First-principles data

Task: estimate the r2SCAN+rVV10 result for orthorhombic Cs8As2Te in Immm.
Answer: ΔEf -0.7 eV atom⁻¹

Q: What does r2SCAN meta-GGA give for rhombohedral La3Y3MgS8 in R-3m?
A: The ΔEf is -2.3 eV atom⁻¹.

Task: estimate the r2SCAN+U+rVV10 result for monoclinic CoSbO2I in P2_1/m.
Answer: ΔEf -1.0 eV atom⁻¹

Task: estimate the r2SCAN meta-GGA result for rhombohedral K4CaPu3O8 in R-3m.
Answer: ΔEf -2.7 eV atom⁻¹

Task: estimate the r2SCAN meta-GGA result for orthorhombic Ti6MoNi5 in Immm.
Answer: ΔEf -0.3 eV atom⁻¹

Task: estimate the r2SCAN meta-GGA result for triclinic Ni2Pd6Cu3 in P-1.
Answer: ΔEf 0.0 eV atom⁻¹

Task: estimate the r2SCAN meta-GGA result for monoclinic KPuTiO5 in C2/c.
Answer: ΔEf -3.0 eV atom⁻¹

Q: What does r2SCAN meta-GGA give for tetragonal BaSrIr2N2 in P-4m2?
A: The ΔEf is -0.7 eV atom⁻¹.

Task: estimate the r2SCAN+rVV10 result for monoclinic CsAcSnS4 in P2_1/m.
Answer: ΔEf -1.5 eV atom⁻¹

Task: estimate the r2SCAN+U result for tetragonal Cu4OF6 in P4_2/nmc.
Answer: ΔEf -1.6 eV atom⁻¹

Q: What does r2SCAN+rVV10 give for monoclinic ordered ScI1.5Cl0.5 in C2/m?
A: The ΔEf is -1.5 eV atom⁻¹.

Task: estimate the r2SCAN meta-GGA result for orthorhombic AuIn in Pnma.
Answer: ΔEf -0.3 eV atom⁻¹
As measured, AuIn (phase not stated) has a formation enthalpy of -10.8 kcal/mol, or -0.234 eV/atom (298.15 K).

Q: What does r2SCAN meta-GGA give for orthorhombic V5Mn6Si in Cmmm?
A: The ΔEf is -0.3 eV atom⁻¹.

Q: What does r2SCAN meta-GGA give for CsKSb2O4 in C2?
A: The ΔEf is -1.6 eV atom⁻¹.

Task: estimate the r2SCAN meta-GGA result for VMn2Al5 in I4/mmm.
Answer: ΔEf -0.3 eV atom⁻¹

Task: estimate the r2SCAN meta-GGA result for LiCa2FeN2 in P42/mnm.
Answer: ΔEf -0.8 eV atom⁻¹